An O atom (bonded to 2 Ga and 1 Zn at 1.83 to 2.07 Å) in InGaZnO4 in a low-density amorphous state at 4.75 g/cm³ (defect-free, melt-quenched sample 6) was studied in r2SCAN with semicore states (remark: such values missed their lab check; a learned potential made the glass), where its C_Q(¹⁷O) equals -5.01 MHz.